DFT results

Compound & Theory & Energy in the hcp hollow less that in the fcc hollow [eV] \\
\hline
adsorbed Pt monomer on Ir(111) stretched biaxially by 3% & r2SCAN+rVV10 & -0.104 \\